{"compound": "NbCo3Al2(110)", "space_group": "#123", "system": "7.8 Å film", "method": "DFT-LDA", "E_vac − EF [eV]": 4.76}
{"compound": "Sc2BiTe", "space_group": "#166", "system": "V_Te⁰ defect, 28-atom cell", "method": "MN15-L", "density of states N(E) averaged over approximately EF ± 0.4 eV [states/eV per atom]": 0.524}